{"formula": "bare monoclinic HfO2(001)", "case": "ordered monolayer of the carboxylic acid C3H6O2 (R-COOH → RCOO* + H*, R = ethyl, H* on a surface anion), 3.79 molecules per nm², 1 per cell", "xc": "optB88-vdW on rev-vdW-DF2 geometries", "remark": "this kind of calculation missed its lab check; such changes were mostly too negative; includes a rearrangement of the surface", "change in work function on coating (the step in the vacuum level, with no band bending) [eV]": -1.95}
{"formula": "pristine Cu(111)", "case": "ordered monolayer of the amine C18H39N (R-NH2 → RNH2*, R = octadecyl), surface density 3.64 molecules per nm², 1 in each cell", "xc": "BEEF-vdW on rev-vdW-DF2 geometries", "remark": "this kind of calculation missed its lab check; such changes were mostly too negative", "change in work function on coating [eV]": -2.36}